Calculated properties

1. cubic Cu3PS4 (No. 215), neutral copper vacancy defect, 32-atom cell, μi = μi(pure element): DFT-LDA (remark: doubtful: it includes the strain energy of another functional's geometry) ΔEf 0.6 eV
2. tetragonal Mg2LaPt2 (No. 123), neutral lanthanum-on-magnesium antisite, 30-atom cell, μi = μi(pure element): DFT (r2SCAN) ΔEf 1.0 eV
3. LaYBC2 (I4mm), neutral La vacancy, 25-atom cell, from the pure elements: PET-OMAD-S (machine-learned potential) ΔEf 2.7 eV
4. orthorhombic Sc7InN8 (No. 47), neutral indium-on-scandium antisite (site 1 of 4), 32-atom cell, μi = μi(pure element): r2SCAN+D3(BJ)-ATM ΔEf 4.8 eV
5. triclinic Sr3CuSn3 (No. 2), neutral tin vacancy defect (next to 3 Cu), 28-atom cell, μi = μi(pure element): optPBE-vdW (remark: doubtful: it includes the strain energy of another functional's geometry) ΔEf 1.5 eV
6. monoclinic SnGeSeTe (No. 6), neutral tin-on-tellurium antisite, 32-atom cell, μi = μi(pure element): DFT-LDA (remark: doubtful: it includes the strain energy of another functional's geometry) ΔEf 1.3 eV
7. rhombohedral Sc4Pt2PdAg (No. 166), neutral silver vacancy defect, 32-atom cell, μi = μi(pure element): hybrid DFT (HSE06) (remark: doubtful: it includes the strain energy of another functional's geometry) ΔEf 0.4 eV
8. tetragonal SrTe2 (No. 140), neutral tellurium vacancy defect, 48-atom supercell, Te-rich conditions: hybrid DFT (HSE06) (remark: doubtful: it includes the strain energy of another functional's geometry) ΔEf 1.0 eV
9. monoclinic Zr6NbMoC8 (No. 12), neutral zirconium vacancy defect (site 2 of 3), 48-atom cell, μi = μi(pure element): PET-MAD-S 1.6 (machine-learned potential) ΔEf 8.9 eV
10. rhombohedral Ga2Al3BN6 (No. 146), neutral aluminum vacancy defect, 48-atom cell, μi = μi(pure element): DFT (r2SCAN) ΔEf 8.9 eV
11. Mg2MnI6, neutral iodine vacancy defect in a sheet, 36-atom cell, μi = μi(pure element): SevenNet-0 (machine-learned potential) ΔEf 1.4 eV
12. rhombohedral Zr2TiMoC4 (No. 160), neutral zirconium vacancy defect (site 2 of 2), 32-atom cell, μi = μi(pure element): DFT (r2SCAN) ΔEf 7.6 eV
13. monoclinic FeCoNiB3 (No. 8), neutral nickel vacancy defect (site 2 of 2), 36-atom cell, μi = μi(pure element): N12 (remark: doubtful: it includes the strain energy of another functional's geometry) ΔEf 2.7 eV
14. tetragonal CaPt3Si (No. 107), neutral silicon vacancy defect, 25-atom cell, μi = μi(pure element): DFT (PBEsol) ΔEf 3.8 eV
15. SrO4Cl2, neutral Sr vacancy in a sheet, 28-atom cell, from the pure elements: DFT (PBEsol) ΔEf 8.0 eV
16. rhombohedral Mn3Fe3Ni (No. 160), neutral iron vacancy defect (next to 6 Fe, 5 Mn and 3 Ni), 28-atom cell, μi = μi(pure element): SevenNet-l3i5 (machine-learned potential) ΔEf 1.4 eV
17. Hf3Zr2VN6 (P4mm), neutral V vacancy, 48-atom cell, from the pure elements: DFT (PBEsol) (remark: not the ground state) ΔEf 0.6 eV
18. monoclinic PbSiO3 (No. 13), neutral lead vacancy defect (site 3 of 3), 60-atom cell, μi = μi(pure element): DFT (r2SCAN) ΔEf 5.0 eV
19. monoclinic Li5CuO4 (No. 12), neutral lithium-on-copper antisite, 40-atom cell, μi = μi(pure element): vdW-DF-cx (remark: doubtful: it includes the strain energy of another functional's geometry) ΔEf 1.0 eV
20. tetragonal KAuSe2 (No. 127), neutral gold vacancy defect, 32-atom cell, μi = μi(pure element): DFT (r2SCAN) ΔEf 1.8 eV
21. hexagonal FrZnAs (No. 194), neutral interstitial lithium atom, 24-atom cell, μi = μi(pure element): rMS-RPBEl (remark: doubtful: it includes the strain energy of another functional's geometry) ΔEf 1.6 eV
22. H2MnSeO5 (C2/c), neutral Mn-on-Se antisite, 36-atom cell, from the pure elements: revTPSS (remark: not the ground state; doubtful: it includes the strain energy of another functional's geometry) ΔEf -2.4 eV
23. tetragonal BaCaMg (No. 107), neutral calcium vacancy defect, 27-atom cell, μi = μi(pure element): DFT (r2SCAN) ΔEf 1.2 eV
24. Zr2Ti4MoN7 (P-1), neutral N vacancy (next to 2 Mo and 4 Ti), 42-atom cell, from the pure elements: DFT (PBEsol) ΔEf 1.5 eV
25. Cu2Ga2SeTe3 (C2), neutral Se vacancy, 32-atom cell, from the pure elements: MACE-MPA-0 (machine-learned potential) ΔEf 2.7 eV
26. tetragonal Ti5VAu2 (No. 115), neutral vanadium vacancy defect, 32-atom cell, μi = μi(pure element): vdW-DF-C09 (remark: doubtful: it includes the strain energy of another functional's geometry) ΔEf 2.6 eV
27. cubic PtBiSb (No. 198), neutral antimony-on-bismuth antisite, 24-atom cell, μi = μi(pure element): PET-MAD-S 1.6 (machine-learned potential) ΔEf -0.3 eV
28. trigonal Ca2Au2PSb (No. 156), neutral calcium vacancy defect (site 2 of 2), 24-atom cell, μi = μi(pure element): DFT (r2SCAN) (remark: doubtful) ΔEf 3.1 eV
29. rhombohedral Ba2SrAg (No. 160), neutral barium vacancy defect (3-fold site), 28-atom cell, μi = μi(pure element): vdW-DF-cx (remark: doubtful: it includes the strain energy of another functional's geometry) ΔEf 1.6 eV
30. trigonal Mg3Y3Pt2Cu (No. 157), neutral platinum vacancy defect, 27-atom cell, μi = μi(pure element): MACE-MPA-0 (machine-learned potential) ΔEf 3.1 eV
31. tetragonal Sr2Mg5Si3 (No. 99), neutral interstitial hydrogen atom, 30-atom cell, μi = μi(pure element): r2SCAN+D3(BJ)-ATM (remark: doubtful: it includes the strain energy of another functional's geometry) ΔEf -0.3 eV
32. tetragonal Cu3VS4 (No. 121), neutral copper vacancy defect (site 1 of 2), 32-atom cell, μi = μi(pure element): PET-OMat-S (machine-learned potential) ΔEf 0.7 eV